{"compound": "Sc2MnFeGe2C", "space_group": "Cm", "method": "r2SCAN meta-GGA", "minimum Fe–C interatomic distance [angstrom]": 1.84, "minimum Mn–C interatomic distance [angstrom]": 1.85, "minimum Fe–Ge interatomic distance [angstrom]": 2.38, "minimum Mn–Ge interatomic distance [angstrom]": 2.39, "minimum Sc–C interatomic distance [angstrom]": 2.39}
{"compound": "LiK2CsCl4", "space_group": "Cmcm", "method": "r2SCAN+rVV10", "minimum Li–Cl interatomic distance [angstrom]": 2.32, "minimum K–Cl interatomic distance [angstrom]": 3.03, "minimum Cs–Cl interatomic distance [angstrom]": 3.51}
{"compound": "ZnHf4PN2", "space_group": "P-6m2", "method": "r2SCAN meta-GGA", "minimum Hf–N interatomic distance [angstrom]": 2.24, "minimum Hf–P interatomic distance [angstrom]": 2.60, "minimum Hf–Zn interatomic distance [angstrom]": 2.90}
{"compound": "AlTi2", "space_group": "P63/mmc", "method": "r2SCAN meta-GGA", "minimum Ti–Al interatomic distance [angstrom]": 2.62, "Ti–Ti nearest-neighbor distance [angstrom]": 2.76}